diamond cubic Si in Fd3̄m, No. 227, substitutional palladium (Pd_Si), charge +1, spin 1/2, about C3v symmetry; r²SCAN on HSE06 geometries; net spin on all the Pd atoms 0.18 electrons; net spin on all the Si atoms 0.82 electrons